Simulation summary

crystal; symmetry; case; method; remark; result
TaVW2C3; R3m; -; r2SCAN; -; atomic volume 11.2 Å^3/atom
L12 TiPd3; Pm-3m; -3% biaxial strain in the (111) plane; HSEsol; -; "mean density of states in a window of roughly ±0.2 eV centred on EF 0.266 states/eV per atom; avg. Fermi velocity vF 3.777 10⁵ m/s"
Nb2Pt2Se5Te3; P3m1; in the unit cell of Ti2Pt2Se5Te3; r2SCAN+D3(BJ); doubtful: the average over energy may be far from the value at the Fermi level itself, and can even change the other way; mean density of states in a window of roughly ±0.4 eV centred on EF 0.505 states/eV per atom
BaCu2O2; I41/amd; -; WC; -; theoretical Eg 1.44 eV
Co4Ni; Immm; (100) biaxial strain, ε = +1%; PBEsol; -; "maximum first-shell bond length around nickel 2.475 angstrom; lattice strain perpendicular to the (100) planes -0.641 %"
YScGaN3; Imm2; -; PBEsol; -; enthalpy of formation -1.27 eV per atom
Na2Bi2O2SSe; P4mm; -; r2SCAN+D3(BJ); -; hole effective mass mh* harmonically averaged over directions 0.766 m₀
Eu2CdAsSb; Cmc21; -; PBEsol; doubtful; mean density of states in a window of roughly ±0.2 eV centred on EF 1.553 states/eV per atom